Computed values

According to DFT-r2SCAN, Ba3InZn10 (space group Immm) has a minimum Zn–Zn interatomic distance of 2.66 angstrom, a first-neighbor distance r(Zn–In) of 2.92 angstrom and a first-neighbor distance r(Ba–Zn) of 3.28 angstrom.

At the r2SCAN+U level, Ba2O6TiV (space group I4/mmm) shows a first-neighbor distance r(V–O) of 1.86 angstrom, a first-neighbor distance r(Ti–O) of 1.97 angstrom and a first-neighbor distance r(Ba–O) of 2.81 angstrom.

According to r2SCAN+U, UZr2F11 (space group Ibam) has a first-neighbor distance r(Zr–F) of 2.03 angstrom and a first-neighbor distance r(U–F) of 2.42 angstrom.

According to DFT-r2SCAN, Ag4ZnIn (space group P4/mmm) has a first-neighbor distance r(Ag–Zn) of 2.72 angstrom, a minimum Ag–Ag interatomic distance of 2.86 angstrom and a first-neighbor distance r(Ag–In) of 2.95 angstrom.

At the r2SCAN+rVV10 level, CdCeKSe3 (space group Cmcm) shows a first-neighbor distance r(Cd–Se) of 2.60 angstrom, a first-neighbor distance r(Ce–Se) of 2.99 angstrom and a first-neighbor distance r(K–Se) of 3.33 angstrom.

At the r2SCAN+rVV10 level, Cs2I6InSb (space group R-3) shows a first-neighbor distance r(Sb–I) of 3.02 angstrom, a first-neighbor distance r(In–I) of 3.14 angstrom and a first-neighbor distance r(Cs–I) of 4.04 angstrom.

According to r2SCAN+rVV10, Cs2H2Te (space group C2/c) has a minimum H–H interatomic distance of 0.75 angstrom, a first-neighbor distance r(Cs–H) of 3.59 angstrom and a first-neighbor distance r(Cs–Te) of 3.80 angstrom.

According to DFT-r2SCAN, InMgNY2 (space group P4/mmm) has a first-neighbor distance r(Mg–N) of 2.20 angstrom, a first-neighbor distance r(Y–N) of 2.41 angstrom and a first-neighbor distance r(Y–In) of 3.26 angstrom.

At the r2SCAN+U level, AsFeO4 (space group P-1) shows a first-neighbor distance r(As–O) of 1.67 angstrom and a first-neighbor distance r(Fe–O) of 1.88 angstrom.

According to DFT-r2SCAN, mullite-type Al2Bi2Ga2O9 has a first-neighbor distance r(Al–O) of 1.74 angstrom, a first-neighbor distance r(Ga–O) of 1.93 angstrom and a first-neighbor distance r(Bi–O) of 2.15 angstrom.

According to DFT-r2SCAN, BNb4Zn (space group P4/mcc) has a first-neighbor distance r(Nb–B) of 2.44 angstrom and a minimum Zn–Zn interatomic distance of 2.52 angstrom.

At the r2SCAN+U+rVV10 level, Cl6CuMnTl (space group C2) shows a first-neighbor distance r(Cu–Cl) of 2.27 angstrom, a first-neighbor distance r(Mn–Cl) of 2.29 angstrom and a first-neighbor distance r(Tl–Cl) of 3.07 angstrom.

According to r2SCAN+rVV10, C21H17NO (space group Pc) has a first-neighbor distance r(C–H) of 1.08 angstrom, a first-neighbor distance r(C–O) of 1.24 angstrom, a first-neighbor distance r(C–N) of 1.35 angstrom and a minimum C–C interatomic distance of 1.39 angstrom.

According to DFT-r2SCAN, AsSSc2 (space group P63/mmc) has a first-neighbor distance r(Sc–As) of 2.66 angstrom and a first-neighbor distance r(Sc–S) of 2.72 angstrom.

According to r2SCAN+rVV10, C14H8Mn2N12W (space group P-1) has a first-neighbor distance r(N–H) of 1.01 angstrom, a first-neighbor distance r(C–H) of 1.08 angstrom, a first-neighbor distance r(C–N) of 1.16 angstrom, a first-neighbor distance r(Mn–N) of 2.02 angstrom and a first-neighbor distance r(W–C) of 2.12 angstrom.

At the DFT-r2SCAN level, ordered AgIn0.25Ga0.75 (space group Imm2) shows a first-neighbor distance r(Ag–Ga) of 2.60 angstrom, a minimum Ga–Ga interatomic distance of 2.67 angstrom and a first-neighbor distance r(Ag–In) of 2.85 angstrom.

At the DFT-r2SCAN level, Al2Cu2IrPdTi2 (space group P-4m2) shows a first-neighbor distance r(Ti–Cu) of 2.61 angstrom, a first-neighbor distance r(Ti–Ir) of 2.61 angstrom, a first-neighbor distance r(Cu–Al) of 2.63 angstrom, a first-neighbor distance r(Ir–Al) of 2.63 angstrom and a first-neighbor distance r(Pd–Al) of 2.63 angstrom.

According to r2SCAN+rVV10, C10H7Br5O (space group P-1) has a first-neighbor distance r(C–H) of 1.09 angstrom, a first-neighbor distance r(C–O) of 1.36 angstrom, a minimum C–C interatomic distance of 1.39 angstrom and a first-neighbor distance r(C–Br) of 1.88 angstrom.

According to DFT-r2SCAN, MgFeIr2 (space group Fm-3m) has a first-neighbor distance r(Fe–Ir) of 2.63 angstrom and a first-neighbor distance r(Mg–Ir) of 2.63 angstrom.

At the DFT-r2SCAN level, Ba6Rh2PdAg (space group R3) shows a first-neighbor distance r(Ba–Rh) of 3.00 angstrom, a first-neighbor distance r(Ba–Pd) of 3.19 angstrom and a first-neighbor distance r(Ba–Ag) of 3.34 angstrom.

According to DFT-r2SCAN, CdFNa2O4P (space group Pnma) has a first-neighbor distance r(P–O) of 1.54 angstrom, a first-neighbor distance r(Cd–O) of 2.24 angstrom, a first-neighbor distance r(Cd–F) of 2.27 angstrom and a first-neighbor distance r(Na–F) of 2.30 angstrom.

At the DFT-r2SCAN level, AlBa2Ni2 (space group C2/c) shows a first-neighbor distance r(Ni–Al) of 2.42 angstrom and a first-neighbor distance r(Ba–Ni) of 3.23 angstrom.

At the DFT-r2SCAN level, Sr2W2N5 (space group C2/m) shows a first-neighbor distance r(W–N) of 1.78 angstrom and a first-neighbor distance r(Sr–N) of 2.50 angstrom.

According to DFT-r2SCAN, Ca5LaN4 (space group C2/m) has a first-neighbor distance r(Ca–N) of 2.37 angstrom and a first-neighbor distance r(La–N) of 2.61 angstrom.